Simulation summary

HSE06 (partly with r²SCAN force constants) + T-matrix and Boltzmann transport gives the point defect F_{i} in ZnInGaO4 (IGZO) [#160] (single-mode RTA at T = 300 K, ordered approximant, net defect charge -1 e, 1×10²⁶ defects/m³, e-ph scattering omitted) (remark: the same calculation in r2SCAN missed its lab check on dopants that give free carriers; the defect's scattering is probably a little low; the real, disordered material conducts heat much less well) a cutoff phonon mean free path for 50% accumulation of κ_lat of 200 nm.